[PBEsol] As2 Cd2 Sr1 [#164]: V/N = 25.0 Å³ per atom
[PBEsol] C1 S1 Tl2 V1(112̄0) [#187], film 3.5 angstroms in thickness: mean distance to the closest neighbouring atom = 2.281 Å, film thickness (nucleus to nucleus) = 2.075 Å, smallest interatomic separation = 1.804 Å